{"formula": "layered perovskite Ca3Ti2O7", "case": "Ti self-interstitial", "xc": "r2SCAN with HSE06 band edges", "remark": "further charges may be stable", "transition level below conduction band (+4/+3) [eV]": 0.08}
{"formula": "thiospinel FeCr2S4", "xc": "r²SCAN", "other spins edge below the valence band top [eV]": 0.45, "other spins edge above the conduction band bottom [eV]": 0.40}
{"formula": "Au2SbSe", "sg": "R-3m, #166", "xc": "r²SCAN", "field gradient Vzz (Au) [×10²¹ V/m²]": -2.23, "field gradient's asymmetry (Au)": 0.00, "quadrupole coupling size (Au) [MHz]": 29.5, "highest NQR line (Au) [MHz]": 14.7}
{"formula": "Co3NiPt12", "sg": "P4/mmm", "xc": "r2SCAN + SOC", "magnetic anisotropy constant [MJ/m³]": 0.73, "magnetic anisotropy energy [meV per magnetic atom]": 0.26, "magnetic anisotropy field [T]": 3.4, "magnetic hardness parameter": 1.74, "bound on the energy product [kJ/m³]": 60}